| formula | symmetry | case | method | distance from V to its nearest atom (in the bulk, charge 0) [Å] | Löwdin charge of V (in the bulk, charge 0) [e] | Hirshfeld moment of V (in the bulk, charge 0) [μB] | relaxation volume (in the bulk, charge 0) [Å³] |
|---|---|---|---|---|---|---|---|
| hexagonal SiC | P63mc | V on Si's site at the Si core of the basal 90° Shockley partial, 4H polytype, Burgers vector 1/3⟨1-100⟩, line along ⟨11-20⟩, glide plane (0001), core structure: glide set, with the single-period reconstruction, one defect per 12.3 Å of line | r2SCAN | 1.96 | 1.13 | 0.92 | 3.9 |